First-principles data

Compound & Space group & Functional & Result \\
\hline
thallium titanium oxide Tl$_2$Ti$_4$O$_9$ & C2/m & r²SCAN & density 5.88 g cm⁻³ \\
Y2Ag2GeSi & P-6m2 & r²SCAN & density 6.51 g cm⁻³ \\
potassium sodium technetium oxide KNa$_3$TcO$_5$ & C2/m & r²SCAN & largest local spin moment inside an integration sphere 0.44 Bohr magnetons \\
intermetallic HoPdTl & P$\bar{6}$2m & r²SCAN & 450 nm reflectance 44 %; 550 nm reflectance 54 %; 633 nm reflectance 50 %; 650 nm reflectance 50 % \\
intermetallic Ta$_2$WCo$_9$ & P4/mmm & r²SCAN & average Bader volume per Ta atom 12.2 Å³; average Bader volume per W atom 13.2 Å³; average Bader volume per Co atom 11.4 Å³ \\
Cs$_2$TeF$_6$ & P6$_3$mc & r²SCAN & 2p-projected electron count per F site in the occupied bands 5.7; mean energy of the filled fluorine 2p states measured from the valence band edge -3.26 eV \\
CaGeP & P4/nmm & r²SCAN & enthalpy of formation -0.8 eV/atom \\
intermetallic Ti$_2$Pd$_2$Zn & P4/mbm & r²SCAN & 450 nm reflectance 55 %; 550 nm reflectance 62 %; 633 nm reflectance 61 %; 650 nm reflectance 61 % \\